With r2SCAN+rVV10, we obtain for the removal of one surface atom as MoBr5(g) on initially clean Mo(100) after adsorption of 10.1 Br atoms per nm² (in-plane supercell area: 0.79 nm2) (remark: not checked against measurements; an upper bound; r2SCAN+rVV10's magnetism here may be an artefact) a removal energy (at the easiest site found, with any ligands taken from the surface) of 7.95 eV.
With r2SCAN+rVV10, we obtain for Ta substituting for Hf next to a S vacancy in free-standing monolayer 1T-HfS₂ (remark: depends on the cell's size; not checked against measurements) a binding energy (positive if they attract) (between neutral defects) of 0.30 eV.
Calculations on the reaction O-Ta(NMe2)4* → O-Ta(NMe2)2(NMeCH2)* + HNMe2 (hydrogen transfer between ligands; following O-H* + Ta(NMe2)5 → O-Ta(NMe2)4* + HNMe2; the grafted Ta is bonded to one O of the surface) on α-cristobalite SiO2(101) with 4.9 single silanols per nm² (1.63 nm² cell) with rev-vdW-DF2//r2SCAN+rVV10 (remark: not checked against measurements) yield a reaction energy (to the separated products) of 1.32 eV, a reaction energy (to the separated products, at the best site found) of 1.10 eV, a reaction energy (to the adsorbed products, before desorption) of 0.81 eV and a desorption energy of the gaseous product of 0.52 eV.
Calculations on the etch step (*Ge)GeCl3 → *GeCl + GeCl2(g) (GeCl2 leaving; once the site has reacted with 2 HCl) on Si₀.₅Ge₀.₅(100)-2×1 with one Cl saturating the dangling bond of each dimer atom (at the Ge that loses its 2.15 Å and 2.49 Å bonds, starting from Cl at 2.15, 2.15, 2.16 Å and Ge at 2.49 Å, 1.22 nm² surface cell) with RPBE//r2SCAN+rVV10 (remark: r2SCAN+rVV10 missed its lab check on desorption; includes the strain of a crowded layer; may include the relief of strain in an etched pit; one random arrangement of the alloy) yield a reaction energy (to the separated products) of -1.03 eV and a desorption energy of the gaseous product of -0.32 eV.
Calculations on the reaction Al(CH3)2Cl* → Al(CH3)Cl* + CH3* on Al-terminated θ-CuAl2(001) precovered with 6.8 I per nm² (1.46 nm² cell) with harmonic transition-state theory on RPBE//rev-vdW-DF2 (remark: the saddle has no imaginary mode on a rigid slab; the surface itself rearranges; the layer rearranges into a higher form than its reference, and a lower one may exist; may be too fast, as any rise to the separated fragments isn't counted) yield a log10 of the forward rate constant in s⁻¹ (200 °C) of -13.8, a log10 of the forward rate constant in s⁻¹ (300 °C) of -9.6, a log10 of the forward rate constant in s⁻¹ (400 °C) of -6.6 and a log10 of the reaction probability per collision from the gas (300 °C, if the layer doesn't block it) of -27.6.
Calculations on the reaction Ta(HI)(NH)I4* → Ta(NH)I4* + HI* on N-terminated ε-TaN(10-11) with optB88-vdW//rev-vdW-DF2 (remark: the same calculation in rev-vdW-DF2 missed its lab check; further bonds break past the saddle) yield an activation barrier from the adsorbed reactant of 0.01 eV.
With PBEsol on r2SCAN geometries, we obtain for a substitutional In impurity at the N site (In_N) in Ta₄N₃ (I4/mmm) (vacancy-ordered rock-salt structure, lowest-energy inequivalent site) (remark: not checked against measurements) a solution energy (against bulk In and N2) of 10.69 eV.
Calculations on a substitutional H impurity at the O site (H_O) in baddeleyite (ZrO₂) (O site with CN = 3, q = -1, defect conc. 1E20/cm3, excl. free-carrier scattering, direction-averaged) with r2SCAN + T-matrix and Boltzmann transport (remark: this method missed its lab check on dopants that give free carriers; the defect's scattering is probably a little low; the change in the bonds probably reaches beyond the atoms calculated; the host's anharmonic force constants fit less well than usual; sensitive to a small gap between the defect's levels) yield a lattice thermal conductivity at 300 K (free paths limited by boundaries to 20 nm) of 4.61 W/(m K), a lattice thermal conductivity at 300 K (free paths limited by boundaries to 100 nm) of 6.55 W/(m K) and a lattice thermal conductivity at 300 K (free paths limited by boundaries to 1000 nm) of 8.49 W/(m K).
Calculations on Hf₀.₅Zr₀.₅O₂ in the tetragonal P42/nmc structure with Se substituted on 1.56% of the anion sites (no applied stress, one SQS realization with cell contents Hf₁₆Zr₁₆O₆₃Se) with HSE06 on r2SCAN+rVV10 geometries (remark: not checked against measurements; the tetragonal cell is distorted, and is tetragonal only on average) yield a highest filled level relative to the polar Pca21 phase's (aligned at the anions) of -0.06 eV and a lowest empty level relative to the polar Pca21 phase's (aligned at the anions) of 0.23 eV.
With hybrid DFT (HSE06), we obtain for a substitutional Te dopant neighboring a substitutional Sb dopant (Te_Si–Sb_Si) in diamond cubic Si (Fd3̄m) (net spin moment: 1 μB for charge +2, 0 μB for charge +1) (remark: it has rearranged away from the named sites; the pair isn't bound at some charges; one vibration describes it poorly; such values missed their lab check) a Huang Rhys factor (charge +2, from the geometry of charge +1) of 65, an effective phonon energy (charge +2, along the +2/+1 configuration coordinate) of 8 meV, a Huang Rhys factor (charge +1, from the geometry of charge +2) of 30 and an effective phonon energy (charge +1, along the +2/+1 configuration coordinate) of 10 meV.
Calculations on an O atom (bonded to 3 Ga at 1.87 to 1.91 Å) in Ga-Zn-O in the amorphous phase (Ga:Zn at. ratio 5:1) (undefected host, quenched structure no. 7) with HSE06 on r2SCAN geometries (remark: such values missed their lab check; a learned potential made the glass) yield a quadrupole coupling C_Q of ¹⁷O of 6.10 MHz.
Calculations on a Pt interstitial defect (Ptᵢ) in rhombohedral BaTiO₃ with DFT (r2SCAN) (remark: the spin is unsure; a lower state may be missing) yield a unpaired electrons (charge +5) of 3, a unpaired electrons (charge +4) of 2, a unpaired electrons (charge +3) of 1, a unpaired electrons (charge +2) of 0.0, a unpaired electrons (charge +1) of 1 and a local moment on the Pt atom (charge +5, in its PAW sphere) of 0.85 μB.
With DFT (r2SCAN), we obtain for an O atom (bonded to 3 In and 1 Ga; to 2 In and 1 Ga without the defect; 3.69 Å from the defect) at interstitial H (charge +1; as a hydroxyl; nearest metals In at 2.3 Å, Ga at 2.4 Å, Ga at 2.7 Å, In at 3.0 Å and In at 3.2 Å) in In-Ga-O in the amorphous phase (In:Ga at. ratio 2:1) (remark: such values missed their lab check; a learned potential made the glass) a quadrupole coupling C_Q of ¹⁷O of 4.20 MHz and a field-gradient asymmetry η of 0.52.
With r2SCAN+rVV10, we obtain for polar orthorhombic (Pca21) HfO₂ with Y on 12.5% of the cation sites and compensating vacancies on 3.12% of the O sites, with the dopants filling adjacent cation planes in turn, normal to the polar phase's b axis (zero stress, Hf₂₈Y₄O₆₂ supercell, single domain, axis 1 ∥ long axis, axis 3 ∥ P (fluorite reference)) (remark: not checked against measurements) an elastic constant C11 of 365 GPa, an elastic constant C22 of 389 GPa, an elastic constant C33 of 388 GPa, an elastic constant C23 of 128 GPa, an elastic constant C13 of 112 GPa and an elastic constant C12 of 142 GPa.
With r2SCAN molecular dynamics, we obtain for the recoil ejection of AlCl from the surface of initially clean Al(110) with 1.1 Cl atoms added per nm² (kick along the outward normal to the group fragment of 1 Al and 1 Cl as a whole, which has 7 Al-Al bonds to the surface and whose Al lies 2.15 Å below the highest atom, 0.90 nm² cell at 0 K, one trajectory after a recoil of 2.704 eV) a magnetic moment within the fragment of 1 Al and 1 Cl's atomic spheres (at 20.77 fs) of 0.00 μB, a magnetic moment within the fragment of 1 Al and 1 Cl's atomic spheres (at 38 fs) of 0.00 μB, a magnetic moment within the fragment of 1 Al and 1 Cl's atomic spheres (at 65.19 fs) of 0.00 μB, a magnetic moment within the fragment of 1 Al and 1 Cl's atomic spheres (at 92.46 fs) of 0.00 μB, a magnetic moment within the fragment of 1 Al and 1 Cl's atomic spheres (at 135.31 fs) of 0.00 μB and a magnetic moment within the fragment of 1 Al and 1 Cl's atomic spheres (at 189.85 fs) of 0.00 μB.
With PBEsol on HSE06 geometries, we obtain for a Ga vacancy with added 3 H (charge +3; spin moment 1 μB; 2.4 Å into the amorphous InGa3Zn2O8 from the interface; nearest its centre are In at 1.2 Å, O at 1.4 Å and H at 2.0 Å) in a stack of a-HfO₂/a-InGa₃Zn₂O₈ stack (remark: atoms' shifts narrowly missed their lab check; one small model of the interface; includes a wider rearrangement of the stack; an unsure alignment; atoms move off their sites) an initial-state Ga 2p binding-energy shift caused by the defect (one atom 4.8 Å from the defect's centre) of 0.31 eV, an initial-state O 1s binding-energy shift caused by the defect (one atom 5.0 Å from the defect's centre) of -0.43 eV and an initial-state O 1s binding-energy shift caused by the defect (one atom 5.9 Å from the defect's centre) of 0.38 eV.
With r2SCAN ΔSCF on r2SCAN+rVV10 geometries, we obtain for a Si atom (in C6H16NSi; bonded to 2 H and N, and to O of the surface) of reacted SiH3(NiPr2) (split into C6H16NSi (on O) and H (on Zn)) on hydroxylated (0001) surface of wurtzite ZnO with 5.6 bridging OH groups per nm² (surface concentration Γ = 0.92 nm⁻²) (remark: not checked against measurements; the slab has an unscreened polarization field; other products may be lower) a core-level Si 2p3/2 binding-energy shift (relative to Si bonded to 3 H and N in gaseous SiH3(NiPr2)) of -2.08 eV, an initial-state part of the Si 2p3/2 shift (relative to Si bonded to 3 H and N in gaseous SiH3(NiPr2)) of -0.70 eV and a final-state (screening) part of the Si 2p3/2 shift (relative to Si bonded to 3 H and N in gaseous SiH3(NiPr2)) of -1.38 eV.
With r2SCAN + one-dimensional multiphonon theory with HSE06 coupling, we obtain for a Ni interstitial defect (Niᵢ) in m-HfO₂ (net spin moment: 1 μB for charge +1, 0 μB for charge 0) (remark: a lower electronic state was found; one vibration describes it poorly; other routes probably dominate; such values missed their lab check badly, and real capture can be far faster) a direct multiphonon capture cross-section at 300 K (electron capture at charge +1) of 2.5e-16 cm².
Calculations on hydrolytic Si–N scission by the acid H₃O⁺(aq) in a Si(NH₂)₃-NH₂ cluster representing silicon nitride (1 explicit waters beyond the reactants, c(etchant) = 1 mol/L, associative) with PBE0-D3(BJ)/SMD//B3LYP-D4 (remark: this method missed its lab check; with so few waters the separated reactants lie too high, so the etchant seems too reactive) yield a Gibbs energy of the product complex relative to the separated reactants (25 °C) of -160.9 kJ/mol.
Calculations on perovskite BaTiO3 with 2 K for Ba and 2 Nb for Ti in 8 formula units (one quasi-random cell, stress-free, space group Cm) with r2SCAN+rVV10 (remark: not checked against measurements) yield a mean bond length of K of 2.847 Å, a shortest bond of K of 2.802 Å, an effective coordination number of K of 11.9, a largest displacement of K from its ideal site of 0.08 Å, a mean bond length of Ba of 2.825 Å and a shortest bond of Ba of 2.722 Å.
Calculations on the reaction 5 MoH2Cp2(g) + 3 SiH4(g) → Mo5Si3(s) + 10 CpH(g) + 6 H2(g) with ωB97M-V with measured sublimation enthalpies and rev-vdW-DF2's formation energy of the solid (remark: this method missed its lab check) yield a reaction enthalpy at 298 K of -5.44 eV.
Calculations on an In atom (bonded to 5 O; 3.95 Å from the defect) at interstitial H (charge +1; as a hydroxyl; nearest metals Ga at 2.4 Å, Ga at 2.4 Å, In at 2.8 Å, In at 2.9 Å and Ga at 3.0 Å) in In-Ga-O in the amorphous phase (In:Ga at. ratio 1:1) with DFT (r2SCAN) (remark: such values missed their lab check, which had only other elements; a learned potential made the glass; includes a lasting rearrangement of the glass; the sign means little, as η is near 1) yield a quadrupole coupling C_Q of ¹¹⁵In of -190 MHz and a field-gradient asymmetry η of 0.95.
Calculations on a WS₂ 6-layer with stacking sequence AbA/BcB/CaC/BcB/AbA/BcB (stacking listed bottom to top, anions in uppercase) with optB86b-vdW (remark: not checked against measurements) yield a mean electrostatic potential at layer 2's atoms minus layer 1's (from the bottom) of -49.6 mV, a mean electrostatic potential at layer 3's atoms minus layer 2's (from the bottom) of -56.7 mV, a mean electrostatic potential at layer 4's atoms minus layer 3's (from the bottom) of 56.9 mV, a mean electrostatic potential at layer 5's atoms minus layer 4's (from the bottom) of 57.1 mV and a mean electrostatic potential at layer 6's atoms minus layer 5's (from the bottom) of -63.9 mV.
Calculations on O-doped BP (F-43m, 3.12% of P sites substituted, 1.3×10²¹ cm⁻³) (periodic dopant array, charge state q = 0, cell fixed to the undoped r2SCAN lattice, local symmetry 3m, no SOC) with DFT (r2SCAN) (remark: not checked against measurements) yield a computed mean energy of the majority-spin impurity band in the gap (above the valence band edge) of 0.61 eV, a computed bottom of the majority-spin impurity band in the gap (above the valence band edge) of 0.46 eV, a computed top of the majority-spin impurity band in the gap (above the valence band edge) of 0.69 eV, a filling of the majority-spin impurity band in the gap of 100 %, a share on O of the majority-spin impurity band in the gap of 6 % and a share on O's neighbors of the majority-spin impurity band in the gap of 42 %.